Calculated properties

Formula, Space group, Theory, Mean electron mass [electron masses], lab value
RbDy2CuSeS3, Cmcm, DFT (r2SCAN), 0.68, -
C13H13N3O, Pc, r2SCAN+rVV10, 9.10, -
BaKS4U, I4mm, r2SCAN+rVV10, 4.60, -
C9H10NO9Tb, P-1, r2SCAN+rVV10, 21.00, -
copper selenite, P21/c, DFT (r2SCAN), 6.60, -
BaGe7Lu6O24, P21/m, DFT (r2SCAN), 0.44, -
BiFeO6Sr2, Fm-3m, r2SCAN+U, 0.30, -
CrKO6Te, P312, DFT (r2SCAN), 44.00, -
SrV2O6, C2/m, DFT (r2SCAN), 12.00, -
Bi2MgO4, C2/m, DFT (r2SCAN), 0.48, -
C4H8AsOPS2, P-1, r2SCAN+rVV10, 1.50, -
wurtzite cadmium oxide, -, DFT (r2SCAN), 0.08, CdO (Fm-3m): electron mass = 0.14 m_e
Ba2MnZrS5, Cmc21, r2SCAN+rVV10, 0.65, -
As2RaZn2, I4/mmm, DFT (r2SCAN), 0.25, -
calcium fluoride, Pnma, DFT (r2SCAN), 0.67, -
CdCl2I2Rb2, Ama2, r2SCAN+rVV10, 0.49, -
AgCrO6Te, Cc, DFT (r2SCAN), 1.80, -
As4Sn3, P-43m, r2SCAN+rVV10, 0.28, -
BaCuLaS2Se, Cmcm, r2SCAN+rVV10, 0.70, -
HgRb2Te2, Ibam, r2SCAN+rVV10, 1.00, -
K2PdBr4, P4/mmm, r2SCAN+rVV10, 0.79, -
Cu2F9K3Li, P-3m1, DFT (r2SCAN), 15.00, -
La2CoMnO6, P21/c, r2SCAN+U, 1.40, -
C18H15BrF3NO, P1, r2SCAN+rVV10, 2.50, -
C14H8N6Ni2, C2/c, r2SCAN+rVV10, 2.80, -
Al2AmSe4, Cccm, r2SCAN+rVV10, 0.59, -
Ca4PNBr2, P2/m, DFT (r2SCAN), 0.54, -
AtCl5K6, C2/m, r2SCAN+rVV10, 0.41, -
AsBeGeP, I212121, DFT (r2SCAN), 0.41, -
CsC4O3N2H4I, P-1, DFT (r2SCAN), 23.00, -
H6HfRb2, Ama2, DFT (r2SCAN), 1.20, -
As2Be, C2/c, DFT (r2SCAN), 0.41, -